Calculated properties

PBEsol+DMFT predicts that Y4PdPtAl2 (Pmm2) has a theoretical band-gap energy of 0.00 eV.
GGA-PBEsol predicts that CaMg5As4 (P-3m1, no. 164) has a C13 of 28.73 GPa, a C33 of 91.05 GPa, a C44 of 32.59 GPa, a Poisson's ratio (Hill) of 0.264, a polycrystalline longitudinal elastic wave velocity vl of 5.255 km/s and a S-wave velocity of the polycrystalline material of 2.977 km/s.